Calculated properties

Within DFT-LDA, the copper tin oxide CuSnO2 (space group P4mm) (-2.4% biaxial strain in the (001) plane) is found to have a mean Fermi velocity of 4.411 10⁵ m/s.
the sodium lanthanum zirconium oxide NaLaZr2O6 (space group P4/mmm) was studied in GGA-PBE (remark: doubtful: it includes the strain energy of another functional's geometry), where its formation energy equals -3.2 eV per atom.